Calculated properties

Formula  Symmetry  System  Theory  Calculated band gap [eV]
Pd4SiGe3  Pm  at 5 GPa  vdW-DF-cx  0.00